Br₆Pb₂Pd (P2₁/c) by hybrid DFT (HSE06) => theoretical energy band gap 2.71 eV